compound; case; method; remark; energy relative to the bulk α (corundum, R-3c) phase and free H2O at 0 K [meV per cation]
8-cation-layer α-Al2O3(01-12) slab (corundum, R-3c) in vacuum; indexed on a 4.8 × 4.8 × 13.0 Å cell, with 2 H2O taken up on each face per 24 Å² cell; LDA on r²SCAN+rVV10 geometries; not checked against measurements; -150.4